Simulation summary

[PBEsol + Landauer transport] the hcp Ru(0001) / D513 Cu2Al3(11-20) junction, listed from the bottom up, matched at 11:2 surface cells, strained by up to 2%, each crystal's close-packed rows turned from the last one's by 1° (remark: the same calculation in r2SCAN missed its lab check on sharp joins of pure metals; an idealized interface): specific resistance = 3.21 fΩ m², mean electron reflection probability (incident from the lower Ru) = 86.4 %, mean electron reflection probability (incident from the upper Cu2Al3) = 60.6 %, Landauer conductance per area = 0.2286 ×10¹⁵ S/m²
[PBEsol + Landauer transport] Σ27 (115)[1-10] symmetric tilt grain boundary in fluorite NiSi2 (remark: the same calculation in r2SCAN missed its lab check on pure metals' clean boundaries): specific resistance = 3.44 fΩ m², mean electron reflection probability = 66.0 %, Landauer conductance per area = 0.1916 ×10¹⁵ S/m²
[r2SCAN + Landauer transport] fcc Rh(111) / ~20 Å melt-quenched TaN / fcc Rh(111) junction, mean of 3 small samples, listed from the bottom up, close-packed rows parallel, the two leads twinned (remark: this method missed its lab check on sharp joins of pure metals; a learned potential made the glass; it has moments that may be an artifact): specific resistance = 9.27 fΩ m²
[r2SCAN + Landauer transport] Σ31 (7-32)[11-2] symmetric tilt grain boundary in bcc Nb (remark: this method missed its lab check): specific resistance = 0.530 fΩ m², mean electron reflection probability = 50.2 %, Landauer conductance per area = 0.9463 ×10¹⁵ S/m²
[LAK + Landauer transport] asymmetric 83° grain boundary (0 1 -3)/(-5 6 7) in D022 Al3Ti (remark: the same calculation in r2SCAN missed its lab check on pure metals' clean boundaries; a form of nearly equal energy has another resistance): specific resistance = 2.45 fΩ m², mean electron reflection probability (incident from the (0 1 -3) grain) = 56.4 %, mean electron reflection probability (incident from the (-5 6 7) grain) = 55.5 %, Landauer conductance per area = 0.2285 ×10¹⁵ S/m²
[LAK + Landauer transport] the Σ3 (112)[1-10] symmetric tilt grain boundary in fcc Au (remark: the same calculation in r2SCAN missed its lab check): specific resistance = 0.186 fΩ m², mean electron reflection probability = 13.9 %, Landauer conductance per area = 0.7462 ×10¹⁵ S/m²
[PBEsol + spin-orbit coupling + Landauer transport] the Σ13 (320)[001] symmetric tilt grain boundary in bcc Ta (remark: the same calculation in r2SCAN missed its lab check): specific resistance = 0.577 fΩ m², mean electron reflection probability = 50.4 %, Landauer conductance per area = 0.8737 ×10¹⁵ S/m²
[PBEsol + Landauer transport] Σ3 (7 7 -11)/(-5 -5 13)[1-10] asymmetric tilt grain boundary in fcc Cu (remark: the same calculation in r2SCAN missed its lab check; a lower structure may exist): specific resistance = 0.113 fΩ m², mean electron reflection probability (incident from the (7 7 -11) grain) = 10.7 %, mean electron reflection probability (incident from the (-5 -5 13) grain) = 12.0 %, Landauer conductance per area = 1.000 ×10¹⁵ S/m²
[PBEsol + Landauer transport] the Σ7 (41-50)[0001] symmetric tilt grain boundary in hcp Ru (remark: the same calculation in r2SCAN missed its lab check): specific resistance = 0.780 fΩ m², mean electron reflection probability = 52.8 %, Landauer conductance per area = 0.6772 ×10¹⁵ S/m²
[LAK + Landauer transport] Σ3 (110) twist grain boundary in bcc W (remark: the same calculation in r2SCAN missed its lab check): specific resistance = 2.00 fΩ m², mean electron reflection probability = 58.2 %, Landauer conductance per area = 0.2916 ×10¹⁵ S/m²
[LAK + Landauer transport] the C11b MoSi2(110) / 28.2 O atoms per nm² / C11b MoSi2(110) junction, listed from the bottom up, close-packed rows parallel (remark: the same calculation in r2SCAN missed its lab check on sharp joins of pure metals; an idealized interface; sensitive to the cell, as the crystal has few channels; tunneling, so only an order of magnitude; a lower structure may exist): specific resistance = 9690 fΩ m², mean electron reflection probability = 99.9 %, Landauer conductance per area = 0.0001031 ×10¹⁵ S/m²
[LAK + Landauer transport] (20-23)[1-210] symmetric tilt GB in hcp Re (remark: the same calculation in r2SCAN missed its lab check): specific resistance = 1.04 fΩ m², mean electron reflection probability = 55.4 %, Landauer conductance per area = 0.5320 ×10¹⁵ S/m²
[PBEsol + Landauer transport] (40-43) twin boundary in WC-type WC (remark: the same calculation in r2SCAN missed its lab check on pure metals' clean boundaries): specific resistance = 4.59 fΩ m², mean electron reflection probability = 58.4 %, Landauer conductance per area = 0.1275 ×10¹⁵ S/m²
[r2SCAN + Landauer transport] asymmetric 52.2° grain boundary (5 -11 3)/(-5 -9 7) (Σ31) in CsCl-type RuAl (remark: this method missed its lab check on pure metals' clean boundaries; a lower structure may exist; without spin, though a magnetic state lies lower): specific resistance = 1.68 fΩ m², mean electron reflection probability (incident from the (5 -11 3) grain) = 69.1 %, mean electron reflection probability (incident from the (-5 -9 7) grain) = 69.9 %, Landauer conductance per area = 0.4141 ×10¹⁵ S/m²
[PBEsol + Landauer transport] Σ89 (994)[1-10] symmetric tilt grain boundary in bcc Mo (remark: the same calculation in r2SCAN missed its lab check): specific resistance = 0.762 fΩ m², mean electron reflection probability = 48.5 %, Landauer conductance per area = 0.6358 ×10¹⁵ S/m²
[PBEsol + Landauer transport] MnP-type NiSi(010) / CsCl-type IrAl(110) junction, layers listed bottom to top, 4:9 commensurate supercell, up to 1.9% strain, close-packed directions misaligned by 9° between successive crystals (remark: the same calculation in r2SCAN missed its lab check on sharp joins of pure metals; an idealized interface): specific resistance = 4.00 fΩ m², mean electron reflection probability (incident from the lower NiSi) = 72.7 %, mean electron reflection probability (incident from the upper IrAl) = 51.0 %, Landauer conductance per area = 0.1547 ×10¹⁵ S/m²
[r2SCAN + Landauer transport] fcc Cu(111) / 1 atomic plane of hcp Ru(0001) / fcc Cu(111) junction, listed from the bottom up, coherent, strained by up to 6.5%, close-packed rows parallel, the two leads aligned (remark: this method missed its lab check on sharp joins of pure metals; an idealized interface; it has moments that may be an artifact): specific resistance = 0.347 fΩ m², mean electron reflection probability = 27.9 %, Landauer conductance per area = 0.8058 ×10¹⁵ S/m²
[PBEsol + Landauer transport] (112)[1-10] symmetric tilt grain boundary in θ-CuAl2 (remark: the same calculation in r2SCAN missed its lab check on pure metals' clean boundaries; may include another fault beside the boundary; a lower structure may exist): specific resistance = 0.518 fΩ m², mean electron reflection probability = 34.7 %, Landauer conductance per area = 0.6709 ×10¹⁵ S/m²
[LAK + Landauer transport] the asymmetric 61.9° grain boundary (1 -5 5)/(-7 -1 1) (Σ17) in fcc Al (remark: the same calculation in r2SCAN missed its lab check): specific resistance = 0.384 fΩ m², mean electron reflection probability (incident from the (1 -5 5) grain) = 32.5 %, mean electron reflection probability (incident from the (-7 -1 1) grain) = 36.8 %, Landauer conductance per area = 0.9041 ×10¹⁵ S/m²
[LAK + Landauer transport] bcc Mo(110) / Al4-terminated Pnma Al3Ni(011) junction, layers listed bottom to top, 8:1 commensurate supercell, up to 2.2% strain, close-packed directions misaligned by 12° between successive crystals (remark: the same calculation in r2SCAN missed its lab check on sharp joins of pure metals; an idealized interface): specific resistance = 3.56 fΩ m², mean electron reflection probability (incident from the lower Mo) = 81.9 %, mean electron reflection probability (incident from the upper Al3Ni) = 59.2 %, Landauer conductance per area = 0.1980 ×10¹⁵ S/m²
[LAK + Landauer transport] (410) symmetrical tilt boundary (Σ = 17, [001] axis) in f.c.c. Ir (remark: the same calculation in r2SCAN missed its lab check): specific resistance = 0.655 fΩ m², mean electron reflection probability = 56.8 %, Landauer conductance per area = 0.8673 ×10¹⁵ S/m²
[r2SCAN + Landauer transport] Σ17 (410)[001] symmetric tilt grain boundary in rock-salt TaC (remark: this method missed its lab check on pure metals' clean boundaries; may not be converged): specific resistance = 3.99 fΩ m², mean electron reflection probability = 79.8 %, Landauer conductance per area = 0.2000 ×10¹⁵ S/m²
[LAK + Landauer transport] (111) symmetric tilt boundary with tilt axis [1-10] in C11b WSi₂ (remark: the same calculation in r2SCAN missed its lab check on pure metals' clean boundaries; sensitive to the cell, as the crystal has few channels): specific resistance = 8.01 fΩ m², mean electron reflection probability = 52.0 %, Landauer conductance per area = 0.06492 ×10¹⁵ S/m²
[r2SCAN + Landauer transport] Σ29 (520)[001] symmetric tilt grain boundary in fluorite CoSi2 (remark: this method missed its lab check on pure metals' clean boundaries): specific resistance = 2.18 fΩ m², mean electron reflection probability = 63.4 %, Landauer conductance per area = 0.2909 ×10¹⁵ S/m²
[r2SCAN + Landauer transport] ~[0.7 -0.7 0.5] fault (initially a 1/2[1 -1 1](1 1 0) APB) in RhAl (CsCl structure) (remark: this method missed its lab check on pure metals' clean boundaries; it slid to another displacement vector as it relaxed): specific resistance = 3.43 fΩ m², mean electron reflection probability = 58.6 %, Landauer conductance per area = 0.1708 ×10¹⁵ S/m²
[LAK + Landauer transport] the C11b MoSi2(110) / 11 atomic planes of N-terminated rock-salt TiN(111) / C11b MoSi2(110) junction, listed from the bottom up, matched at 3:7:3 surface cells, strained by up to 0.8%, each crystal's close-packed rows turned from the last one's by 19° then 19° (remark: the same calculation in r2SCAN missed its lab check on sharp joins of pure metals; an idealized interface; sensitive to the cell, as the crystal has few channels): specific resistance = 20.7 fΩ m², mean electron reflection probability = 68.5 %, Landauer conductance per area = 0.03312 ×10¹⁵ S/m²
[r2SCAN + Landauer transport] hcp Ru(0001) / one sheet of graphene / CsCl-type NiAl(110) junction, listed from the bottom up, matched at 15:18:8 surface cells, strained by up to 2.6%, each crystal's close-packed rows turned from the last one's by 18° then 19°, taking the sheet's zigzag rows (remark: this method missed its lab check on sharp joins of pure metals; an idealized interface; a lower structure may exist): specific resistance = 6.44 fΩ m², mean electron reflection probability (incident from the lower Ru) = 91.9 %, mean electron reflection probability (incident from the upper NiAl) = 86.5 %, Landauer conductance per area = 0.1385 ×10¹⁵ S/m²
[r2SCAN + Landauer transport] asymmetric 43.1° grain boundary (3 -15 5)/(13 -9 3) (Σ37) in fcc Rh (remark: this method missed its lab check): specific resistance = 0.416 fΩ m², mean electron reflection probability (incident from the (3 -15 5) grain) = 49.8 %, mean electron reflection probability (incident from the (13 -9 3) grain) = 48.9 %, Landauer conductance per area = 1.188 ×10¹⁵ S/m²
[r2SCAN + Landauer transport] fcc Cu(111)/bcc Ta(110)/fcc Cu(111) sandwich with 2 atomic layers of Ta, bottom-up layer order, 14:10:14 surface meshes in the common cell, largest strain 2.1%, in-plane misorientation of close-packed rows 9° between layers 1 and 2 and 9° between layers 2 and 3, twinned electrodes (remark: this method missed its lab check on sharp joins of pure metals; an idealized interface): specific resistance = 1.63 fΩ m², mean electron reflection probability = 64.6 %, Landauer conductance per area = 0.3960 ×10¹⁵ S/m²
[r2SCAN + Landauer transport] Ti-terminated rock-salt TiN(111) / C54 TiSi2(001) junction, layers listed bottom to top, 7:3 surface-cell match, strain up to 2.3%, close-packed rows of each crystal rotated 18° from those of the previous one, a < b < c setting (remark: this method missed its lab check on sharp joins of pure metals; an idealized interface): specific resistance = 1.67 fΩ m², mean electron reflection probability (incident from the lower TiN) = 74.5 %, mean electron reflection probability (incident from the upper TiSi2) = 38.5 %, Landauer conductance per area = 0.3379 ×10¹⁵ S/m²
[PBEsol + Landauer transport] twin boundary in MoP (WC-type, twin plane (21-34)) (remark: the same calculation in r2SCAN missed its lab check on pure metals' clean boundaries): specific resistance = 1.75 fΩ m², mean electron reflection probability = 56.1 %, Landauer conductance per area = 0.3204 ×10¹⁵ S/m²
[r2SCAN + Landauer transport] the hcp Ru(0001) / 3 atomic planes of N-terminated rock-salt TiN(111) / fcc Rh(111) junction, listed from the bottom up, matched at 9:7:9 surface cells, strained by up to 1.4%, each crystal's close-packed rows turned from the last one's by 19° then 19° (remark: this method missed its lab check on sharp joins of pure metals; an idealized interface; it has moments that may be an artifact): specific resistance = 3.07 fΩ m², mean electron reflection probability (incident from the lower Ru) = 83.8 %, mean electron reflection probability (incident from the upper Rh) = 87.3 %, Landauer conductance per area = 0.2787 ×10¹⁵ S/m²